Calculated properties

SrCaCo2O4 (space group I4/mmm) was studied in SevenNet-0 (machine-learned potential) (remark: without LO-TO splitting), where its highest optical phonon frequency at Γ equals 399 cm^-1.

Ni3PtGe4 (space group P4/mmm) (at 15 GPa) was studied in PBEsol, where its V/N equals 12.3 Å³/atom.